Simulation summary

With DFT (PBEsol), we obtain for Co migration by the vacancy mechanism in Nb (Im-3m) (path: the lowest for long-range travel, on Nb's site, paired with a vacancy of Nb) (remark: this method makes the host too soft in shear; an unconfirmed saddle; this method missed its lab check) a minimum ∂E_m/∂ε_biax over orientations, (110) plane, tensile strain positive of -37 meV/%, a biaxial strain sensitivity of the activation energy for migration, (110) plane, tension positive, signed maximum over orientations of 10 meV/% and a change in migration barrier per unit tensile strain, uniaxial stress along [100] of -9 meV/%.